Calculations on a vacancy of O next to a vacancy of Zr in monoclinic ZrO2 (P21/c) (charge -2, on the O site with 3 Zr at 2.05 to 2.16 Å, atom: Zr with 7 O at 1.94 to 2.36 Å, 3.9 Å from the defect) with r2SCAN ΔSCF (remark: such values missed their lab check, which had only other elements) yield a Zr 3d core-level shift relative to the perfect crystal of -0.70 eV, an initial-state contribution to the Zr 3d core-level shift relative to the perfect crystal of -0.72 eV and a screening contribution to the Zr 3d binding-energy shift with respect to the pristine crystal of 0.02 eV.